formula & space group & system & functional & result \\
\hline
InAs & - & slab model of the (110) surface, ~13 Å thick, outermost As replaced by N & DFT-PBE & mean nearest-neighbour distance 2.432 Å; geometric thickness (center to center of the outermost atoms) 9.627 Å; substituent–host nearest-neighbor distance in the film 2.141 Å \\
rock-salt ScN & Fm-3m, cubic & (001) surface, t_film = 18.1 Å & DFT-PBE & mean nearest-neighbour distance 2.226 Å; slab thickness between the outermost nuclei 15.71 Å; shortest interatomic contact 2.183 Å \\
Ni2Cu3 & C2/m & (001) surface, 3.9 Å film & DFT-r2SCAN & mean nearest-neighbour distance 2.408 Å; slab thickness between the outermost nuclei 2.853 Å; shortest interatomic contact 2.405 Å \\
LiNbO3-type ZnTiO3 & R3c, rhombohedral & (11-20) surface, t_film = 10.3 Å & DFT-PBE & mean nearest-neighbour distance 1.884 Å; slab thickness between the outermost nuclei 9.678 Å; shortest interatomic contact 1.768 Å \\
HfMoN2 & Pnnm & (100) surface, 10.1 Å film & DFT-PBEsol & mean nearest-neighbour distance 2.161 Å; slab thickness between the outermost nuclei 8.717 Å; shortest interatomic contact 2.095 Å \\
YScO3 & Pnma & (100) surface, 5.7 Å film & DFT-PBE & mean nearest-neighbour distance 2.041 Å; slab thickness between the outermost nuclei 4.599 Å; shortest interatomic contact 1.978 Å \\
Ca4SiGe & P4/mmm, tetragonal & (101) surface, t_film = 12.3 Å & DFT-PBEsol & mean nearest-neighbour distance 3.072 Å; slab thickness between the outermost nuclei 10.24 Å; shortest interatomic contact 3.058 Å \\
MgAg3 & - & slab model of the (100) surface, ~8 Å thick, outermost Mg replaced by Ca & DFT-PBEsol & mean nearest-neighbour distance 2.837 Å; geometric thickness (center to center of the outermost atoms) 7.125 Å; substituent–host nearest-neighbor distance in the film 3.064 Å \\